Simulation summary

At the PBEsol ΔSCF on r²SCAN+rVV10 geometries level, a surface Rh atom (bonded to 9 Rh, and to Si of the adsorbate; 0.1 Å above the adsorbate-free surface's top heavy atom) beside reacted SiCl4 (split into Cl3Si (on Rh) and Cl (on Rh)) on bare Rh(111) surface (areal coverage of 1.01 per square nanometer) (remark: its lab check passed, but had no case like this; other products may be lower) shows a Rh 3d5/2 BE (vs. E$_{F}$, one-point calibration to experiment) of 307.13 eV and a Rh 3d5/2 chemical shift referenced to the substrate's own Rh 3d5/2 line of -0.08 eV.